Calculated properties

- tetragonal rutile tin dioxide, Sn-site Ca (Ca_Sn), charge -1, spin 1/2, about Cs symmetry, nucleus: Sn with 6 O at 2.05 to 2.07 Å, 4.72 Å from the atom with the most spin, mean of 2 alike: PBEsol on HSE06 geometries (remark: the isotropic part lacks core polarization) isotropic ¹¹⁹Sn hyperfine coupling constant A_iso 27.3 MHz, A_dip(¹¹⁹Sn) (A∥ = A_iso + 2A_dip) -0.26 MHz
- adsorbate-free W(110), band of the C-O stretch of O bonded to C and two W (the higher in wavenumber of 2 such; one mode per cell) at the reacting site after the step Mo(CO)6 → Mo(CO)5* + CO*, 1.1 nm² cell: DFT-PBEsol (remark: not checked against measurements; the product may have lower forms) infrared intensity I⊥ (per cell, field perpendicular to the surface plane) 5.9 km/mol
- a free-standing (101) film of 6 cation layers cut from tetragonal (P42/nmc) ZrO2, indexed on a 3.6 × 3.6 × 5.2 Å cell, with 2 H2O taken up on each face, doped with 1 Si for Zr per 45 Å² cell, dopants in the outermost cation layer: r2SCAN+rVV10 (remark: not checked against measurements) dissolution energy of SiO2 (α-cristobalite) with formation of monoclinic ZrO2 0.348 eV per Si
- amorphous Ga-Zn mixed oxide with a molar Ga-to-Zn ratio of 5:1, O atom (neighbours Ga at 1.87 Å (which has 4 O), Ga at 1.92 Å (4 O), Ga at 1.92 Å (4 O); 2.08 Å from the defect) at an O vacancy (charge +2; the missing O was bonded to 4 Ga; nearest metals Ga at 2.0 Å, Ga at 2.1 Å, Ga at 2.3 Å, Ga at 2.4 Å and Ga at 3.6 Å), 1 eV broadening, energy scale calibrated to ZnO's measured peak: LAK with a full core hole on r2SCAN geometries (remark: such values missed their lab check; a learned potential made the glass) oxygen K-edge XAS onset (0.25 Mb cross-section threshold) 532.99 eV, E_centroid (O K-edge XAS, 528–548 eV) 538.46 eV, energy position E_max of the only O K-edge XAS maximum 534.8 eV